Simulation summary

We ran r2SCAN+U on NiCr2GeO6 (R3) (at 300 K) and found that its ω at 50% κph accumulation (100 nm grains) is 128 1/cm and its ω at 90% κph accumulation (100 nm grains) is 264 1/cm.
We ran r2SCAN+rVV10 on AlOCl (No. 59) and found that its F_vib including zero-point energy at 50 K is 70 meV/atom, its F_vib including zero-point energy at 100 K is 69 meV/atom, its F_vib including zero-point energy at 200 K is 61 meV/atom, its F_vib including zero-point energy at 298 K is 46 meV/atom, its F_vib including zero-point energy at 600 K is -34 meV/atom and its F_vib including zero-point energy at 1000 K is -196 meV/atom.
When Sr₂CoSi₂O₇ (No. 113) is calculated with r2SCAN+U and HSE06, the band center of the strongest IR absorption is 895 1/cm, the intensity of the strongest IR band is 1623 km/mol, the infrared intensity sum is 7063 km/mol and the highest infrared-active longitudinal optical mode frequency is 1070 1/cm.
We ran r2SCAN+U on Ba₅Y₈Mn₄O₂₁ (No. 87) and found that its average second-order on-site IFC of Ba atoms is 94 N/m, its average second-order on-site IFC of Y atoms is 236 N/m, its average second-order on-site IFC of Mn atoms is 196 N/m and its average second-order on-site IFC of O atoms is 136 N/m.
We ran r2SCAN on Ag3NbTe2Se2 (Cmm2) and found that its Kurtz–Perry effective second-harmonic generation coefficient dKP is 8.73 pm/V, its maximum SHG coefficient d for parallel pump and harmonic polarizations is 13.6 pm/V and its Miller's rule coefficient Δ is 0.056 pm/V.
We ran HSE06 with spin–orbit coupling on HgZnSe2 (I-42d) and found that its intrinsic carrier concentration ni at T = 600 K is 1.4e+15 cm⁻³ and its intrinsic carrier concentration ni at T = 900 K is 5.7e+16 cm⁻³.
When RuB (No. 187) (for T = 600 K) is calculated with r2SCAN, the frequency at 50% cumulative lattice thermal conductivity is 183 1/cm and the frequency at 90% cumulative lattice thermal conductivity is 250 1/cm.
We ran HSE06 with spin–orbit coupling on PdPS (No. 60) and found that its σa/τ (undoped, 900 K) is 0.00020 ×10¹⁸ per Ω m s, its relaxation-time-normalized electrical conductivity of the undoped crystal parallel to the b axis at 900 K is 0.00033 ×10¹⁸ per Ω m s and its σc/τ (undoped, 900 K) is 0.00049 ×10¹⁸ per Ω m s.
We ran r2SCAN with spin–orbit coupling on hole carriers in La₂MgSnO₆ (No. 148) and found that its thermoelectric power (TEP) at 900 K with doping of 1e+18 per cubic centimetre is 858 μV K⁻¹, its thermoelectric power (TEP) at 900 K with doping of 1e+19 per cubic centimetre is 660 μV K⁻¹, its thermoelectric power (TEP) at 900 K with doping of 1e+20 per cubic centimetre is 462 μV K⁻¹ and its thermoelectric power (TEP) at 900 K with doping of 1e+21 per cubic centimetre is 264 μV K⁻¹.
We ran HSE06 with spin–orbit coupling on hole carriers in SrZnSbF (No. 129) and found that its (PF/τ)_max (300 K) is 13 ×10¹⁰ W/(m K² s), its (PF/τ)_max (600 K) is 35 ×10¹⁰ W/(m K² s) and its (PF/τ)_max (900 K) is 58 ×10¹⁰ W/(m K² s).
We ran r2SCAN on HoCuS₂ (No. 62) and found that its F_vib including zero-point energy at 50 K is 32 meV/atom, its F_vib including zero-point energy at 100 K is 28 meV/atom, its F_vib including zero-point energy at 200 K is 8 meV/atom, its F_vib including zero-point energy at 298 K is -23 meV/atom, its F_vib including zero-point energy at 600 K is -159 meV/atom and its F_vib including zero-point energy at 1000 K is -399 meV/atom.
We ran r2SCAN+U on CoSi(BO3)2 (R-3) (remark: without LO-TO splitting) and found that its highest Γ-point phonon frequency is 1263 1/cm.
When La₂HfSe₅ (No. 62) is calculated with r2SCAN, the highest infrared-active longitudinal optical mode frequency is 222 1/cm.
When Ta9O21(PO4) (I-4) is calculated with r2SCAN (remark: signs depend on the cell's orientation), the second-order non-linear optical coefficient d31 is -0.45 pm/V and the second-order non-linear optical coefficient d14 is 0.29 pm/V.
We ran r2SCAN on BaIn₂F₈ (No. 12) and found that its average second-order on-site IFC of Ba atoms is 111 N/m, its average second-order on-site IFC of In atoms is 261 N/m and its average second-order on-site IFC of F atoms is 109 N/m.
When AgCuFeF₆ (No. 15) is calculated with r2SCAN+U, the F_vib including zero-point energy at 50 K is 46 meV/atom, the F_vib including zero-point energy at 100 K is 42 meV/atom, the F_vib including zero-point energy at 200 K is 27 meV/atom, the F_vib including zero-point energy at 298 K is 2 meV/atom, the F_vib including zero-point energy at 600 K is -114 meV/atom and the F_vib including zero-point energy at 1000 K is -325 meV/atom.
When Sc2Te3 (P-31c) is calculated with r2SCAN+rVV10, the highest lattice vibrational frequency is 281 1/cm, the average phonon wavenumber is 136 1/cm, the θD (from mean phonon frequency) is 260 K, the largest gap in the phonon spectrum is 20 1/cm, the ZPVE is 25.2 meV/atom and the specific isochoric heat capacity cv at T = 298 K is 0.253 kJ/(kg K).
When SrLa₂O₄ (No. 227) is calculated with r2SCAN, the rms atomic displacement of strontium per Cartesian direction at 298 K is 0.090 Å, the rms atomic displacement of lanthanum per Cartesian direction at 298 K is 0.081 Å and the rms atomic displacement of oxygen per Cartesian direction at 298 K is 0.096 Å.
We ran r2SCAN+rVV10 on ZrTe3 (P21/m) (at 600 K) (remark: metallic, and in good metals electrons carry most of the heat; by PBEsol + spin-orbit coupling, their part is 18 W/(m K) at 300 K; the lattice part leaves out scattering by electrons, so may be too high) and found that its κL along a is 2.2 W m-1 K-1, its κph ∥ b is 3.2 W m-1 K-1 and its lattice thermal conductivity κl in the c direction is 0.48 W m-1 K-1.
We ran r2SCAN on La₇Pd₃ (No. 186) and found that its lanthanum phonon band centre is 74 1/cm and its palladium phonon band centre is 79 1/cm.
When TaIrSe₄ (No. 8) is calculated with r2SCAN+rVV10 and r2SCAN (remark: signs depend on the cell's orientation), the piezoelectric constant e31 is 0.04 C/m², the piezoelectric constant e32 is 0.01 C/m², the piezoelectric constant e33 is -0.23 C/m² and the piezoelectric constant e35 is 0.11 C/m².
We ran r2SCAN on LaNiP (No. 194) and found that its ρa(300 K) is 50 μΩ-cm and its resistivity parallel to c at 300 K is 240 μΩ-cm.
We ran r2SCAN on CuPdP₂O₇ (No. 15) and found that its specific isochoric heat capacity cv at T = 298 K is 0.519 kJ/(kg K).
When hole carriers in Ag₂GeSeS₂ (No. 36) is calculated with r2SCAN with spin–orbit coupling (remark: The undoped crystal's own electrons and holes change the coefficient by 10 μV/K or more up to 10¹⁹ per cm³ at 900 K, and the second set's often at heavier doping and lower temperature too. Those values hang on the gap, and on giving electrons and holes the same relaxation time. r2SCAN usually makes a gap too narrow. HSE06 gives these bands a gap of 1.45 eV), the thermoelectric power (TEP) at 900 K with doping of 1e+18 per cubic centimetre is 60 μV K⁻¹, the thermoelectric power (TEP) at 900 K with doping of 1e+19 per cubic centimetre is 520 μV K⁻¹, the thermoelectric power (TEP) at 900 K with doping of 1e+20 per cubic centimetre is 342 μV K⁻¹ and the thermoelectric power (TEP) at 900 K with doping of 1e+21 per cubic centimetre is 160 μV K⁻¹.
We ran HSE06 with spin–orbit coupling on electrons in PtAlTaO6 (P42nm) and found that its thermoelectric power (TEP) at 600 K with doping of 1e+18 per cubic centimetre is -546 μV K⁻¹, its thermoelectric power (TEP) at 600 K with doping of 1e+19 per cubic centimetre is -351 μV K⁻¹, its thermoelectric power (TEP) at 600 K with doping of 1e+20 per cubic centimetre is -186 μV K⁻¹ and its thermoelectric power (TEP) at 600 K with doping of 1e+21 per cubic centimetre is -123 μV K⁻¹.
We ran r2SCAN on BaPtGe3 (I4mm) and found that its ρa(300 K) is 19 μΩ-cm and its resistivity parallel to c at 300 K is 28 μΩ-cm.
When ScWN₃ (No. 161) is calculated with r2SCAN, the volume per atom is 12 Å^3/atom.
When kagome-staircase Ni₃V₂O₈ is calculated with r2SCAN+U, the volume magnetization μ0M is 0.17 T.
We ran r2SCAN on CuPdTeO₆ (No. 15) (for T = 600 K) and found that its frequency at 50% cumulative lattice thermal conductivity is 76 1/cm and its frequency at 90% cumulative lattice thermal conductivity is 209 1/cm.
We ran r2SCAN on K₂SrP₄O₁₂ (No. 82) (remark: signs depend on the cell's orientation) and found that its piezoelectric charge coefficient d14 is 8.3 pC/N, its piezoelectric charge coefficient d15 is 4.0 pC/N, its piezoelectric charge coefficient d31 is 0.2 pC/N and its piezoelectric charge coefficient d36 is 8.0 pC/N.
When n-type conduction in cubic double perovskite Sr₂GaSbO₆ is calculated with HSE06 with spin–orbit coupling, the thermoelectric power (TEP) at 900 K with doping of 1e+18 per cubic centimetre is -452 μV K⁻¹, the thermoelectric power (TEP) at 900 K with doping of 1e+19 per cubic centimetre is -258 μV K⁻¹ and the thermoelectric power (TEP) at 900 K with doping of 1e+20 per cubic centimetre is -97 μV K⁻¹.
When defect chalcopyrite HgGa₂Se₄ is calculated with r2SCAN+rVV10, the calculated smallest same-k valence-to-conduction gap with SOC is 1.29 eV. As measured, it has a smallest direct gap of 1.95 eV (thiogallate, 300 K, optical).